Simulation summary

When Cs3HgBr5 [I4/mcm] is calculated with HSE06, the calculated E<sub>g</sub>^dir is 3.55 eV.
We ran r2SCAN on C1 Ge1 Ta2 W1 [Cmcm, orthorhombic] and found that its total magnetic moment per atom is 0.0 μB/atom.
When Lu2 S3 [Pnma, orthorhombic] is calculated with r2SCAN+rVV10, the total magnetic moment per atom is 0.0 μB/atom.
We ran PBEsol on Mg3 Rh1 [P-1, triclinic] and found that its crystal density is 4.10 g/cm^3 and its total density of states (TDOS) at E<sub>F</sub> is 0.46 per eV per atom.
We ran a fit to the RPA's screening (on r2SCAN's bands) on Br4 Cs1 In1 [I-4, tetragonal] and found that its inverse screening length is 1.18 Å⁻¹.
We ran G₀W₀@r2SCAN on Na7 Nb1 Se8 Si1 [P1, triclinic] and found that its calculated minimum direct gap minus fundamental gap from G0W0, excluding exciton binding is 0.02 eV.
We ran r2SCAN on Al3 Ir2 Pd1 Sc3 [P-62m, hexagonal] and found that its crystal density is 7.60 g/cm^3, its energy relative to competing phases is 81 meV per atom, its E<sub>coh</sub> is 5.52 eV per atom and its total density of states (TDOS) at E<sub>F</sub> is 0.61 per eV per atom.
When Ca1 Cl6 Li1 Rh1 [R3, rhombohedral] is calculated with r2SCAN, the total magnetic moment per atom is 0.0 μB/atom.